{"formula": "H₃O⁺-promoted hydrolysis of the Ge–O bond of the SiGe oxide model cluster Ge(OH)₃-OSi(OH)₃ in water", "case": "explicit solvation by 3 further H2O, 1 mol dm⁻³ etchant, by an associative mechanism", "xc": "r²SCAN-D4/SMD//B3LYP-D4", "remark": "this method missed its lab check; in ωB97M-V/SMD it lies below a neighboring minimum, so is no barrier from that side; probably too high, as the hydronium must stay beside the bond", "relative Gibbs energy of TS1 (Ge-O formation, 25 °C, separated reactants taken as zero) [kJ mol⁻¹]": 37.5, "Gibbs free energy of the second transition state (H transfer) relative to the separated reactants at 25 °C [kJ mol⁻¹]": 53.2, "ΔG(isolated reactants → TS3) at 25 °C with Ge-O bond breaking and H transfer in TS3 [kJ mol⁻¹]": 54.4}